First-principles data

crystal & symmetry & case & method & remark & result \\
\hline
KYO$_{2}$ & P6$_{3}$/mmc & under 10 GPa & PBEsol & - & G$_{Hill}$ 66.02 GPa; E$_{VRH}$ 169.6 GPa; C$_{11}$ 251.6 GPa; C$_{12}$ 94.85 GPa; C$_{13}$ 74.82 GPa \\
Ti$_{2}$Rh$_{3}$ & Immm & - & PET-MAD-S 1.6 (machine-learned potential) & - & G$_{Hill}$ 56.43 GPa; E$_{VRH}$ 153.1 GPa; Poisson's ratio ν$_{H}$ in the Hill approximation 0.356; longitudinal sound speed in the polycrystalline material 5.258 km s⁻¹; aggregate shear-wave velocity V$_{S}$ 2.486 km s⁻¹; Debye temperature from elastic constants 339.9 K \\
Pt5Si3 & Pbam & - & PET-OMAD-S (machine-learned potential) & - & G$_{Hill}$ 34.19 GPa; E$_{VRH}$ 97.03 GPa; Poisson's ratio ν$_{H}$ in the Hill approximation 0.419; longitudinal sound speed in the polycrystalline material 4.066 km s⁻¹; aggregate shear-wave velocity V$_{S}$ 1.519 km s⁻¹; Debye temperature from elastic constants 208.8 K \\
TiAl$_{7}$ & Fm$\bar{3}$m & - & EAM (force field) & - & G$_{Hill}$ 44.30 GPa; E$_{VRH}$ 116.1 GPa; C$_{11}$ 145.6 GPa; C$_{12}$ 80.77 GPa; C$_{44}$ 54.59 GPa; Poisson's ratio ν$_{H}$ in the Hill approximation 0.311 \\
cubic Laves phase LaFe$_{2}$ & - & - & SevenNet-l3i5 (machine-learned potential) & - & G$_{Hill}$ 16.32 GPa; E$_{VRH}$ 46.46 GPa; C$_{11}$ 116.1 GPa; C$_{12}$ 93.77 GPa; C$_{44}$ 21.02 GPa; Poisson's ratio ν$_{H}$ in the Hill approximation 0.423 \\
SrZnS$_{2}$O$_{8}$ & P$\bar{3}$ & - & MACE-MPA-0 (machine-learned potential) & - & G$_{Hill}$ 23.11 GPa; E$_{VRH}$ 57.16 GPa; C$_{11}$ 69.19 GPa; C$_{12}$ 8.61 GPa; C$_{13}$ 26.20 GPa; C$_{33}$ 68.17 GPa \\
Nb$_{2}$Ni$_{2}$GeSi & Pmc2$_{1}$ & - & PET-OMat-S (machine-learned potential) & - & G$_{Hill}$ 90.64 GPa; E$_{VRH}$ 235.2 GPa; Poisson's ratio ν$_{H}$ in the Hill approximation 0.297; longitudinal sound speed in the polycrystalline material 6.283 km s⁻¹; aggregate shear-wave velocity V$_{S}$ 3.373 km s⁻¹; Debye temperature from elastic constants 464.9 K \\
SrCd3Ga2 & P6/mmm & on the lattice of SrAg3Ga2 & PET-OMat-S (machine-learned potential) & - & G$_{Hill}$ 23.50 GPa; E$_{VRH}$ 63.96 GPa; C$_{11}$ 102.3 GPa; C$_{12}$ 51.19 GPa; C$_{13}$ 68.91 GPa; C$_{33}$ 115.4 GPa \\
V3Ag2 & I4/mmm & on the lattice of Ti3Ag2 & PET-OMat-S (machine-learned potential) & - & G$_{Hill}$ 24.88 GPa; E$_{VRH}$ 66.20 GPa; C$_{11}$ 112.3 GPa; C$_{12}$ 33.57 GPa; C$_{13}$ 57.14 GPa; C$_{33}$ 70.71 GPa \\
Cu$_{2}$GeO$_{3}$ & Cc & - & SevenNet-l3i5 (machine-learned potential) & doubtful: it relaxed to a cell whose proportions differ from the given one's by over 8% & G$_{Hill}$ 17.37 GPa; E$_{VRH}$ 48.55 GPa; Poisson's ratio ν$_{H}$ in the Hill approximation 0.397; longitudinal sound speed in the polycrystalline material 4.429 km s⁻¹; aggregate shear-wave velocity V$_{S}$ 1.827 km s⁻¹; Debye temperature from elastic constants 260.6 K \\
In8As7Sb & P-4m2 & - & PBEsol & - & G$_{Hill}$ 24.90 GPa; E$_{VRH}$ 64.69 GPa; C$_{11}$ 91.71 GPa; C$_{12}$ 26.67 GPa; C$_{13}$ 42.82 GPa; C$_{33}$ 75.00 GPa \\
In$_{3}$N$_{2}$As & I$\bar{4}$m2 & - & PET-OMAD-S (machine-learned potential) & - & G$_{Hill}$ 29.28 GPa; E$_{VRH}$ 79.69 GPa; C$_{11}$ 131.0 GPa; C$_{12}$ 71.35 GPa; C$_{13}$ 83.90 GPa; C$_{33}$ 117.9 GPa \\
Nb$_{4}$AlC$_{2}$ & R$\bar{3}$m & - & PET-MAD-S 1.6 (machine-learned potential) & - & G$_{Hill}$ 84.29 GPa; E$_{VRH}$ 219.6 GPa; C$_{11}$ 332.8 GPa; C$_{12}$ 99.67 GPa; C$_{13}$ 135.1 GPa; C$_{33}$ 264.3 GPa \\
TiCo$_{2}$IrSi$_{5}$ & P3m1 & - & PET-OMat-S (machine-learned potential) & - & G$_{Hill}$ 50.60 GPa; E$_{VRH}$ 138.0 GPa; C$_{11}$ 224.1 GPa; C$_{12}$ 126.4 GPa; C$_{13}$ 144.5 GPa; C$_{33}$ 240.6 GPa \\
Mg$_{2}$Hg$_{3}$ZnS$_{6}$ & P3m1 & in the Cd$_{2}$Hg$_{3}$ZnS$_{6}$ lattice & PET-OMat-S (machine-learned potential) & - & G$_{Hill}$ 19.64 GPa; E$_{VRH}$ 51.25 GPa; C$_{11}$ 69.58 GPa; C$_{12}$ 32.81 GPa; C$_{13}$ 26.70 GPa; C$_{33}$ 82.23 GPa \\
PdTl$_{2}$F$_{6}$ & P$\bar{3}$m1 & - & PBEsol & - & G$_{Hill}$ 10.25 GPa; E$_{VRH}$ 27.63 GPa; C$_{11}$ 53.59 GPa; C$_{12}$ 28.47 GPa; C$_{13}$ 20.35 GPa \\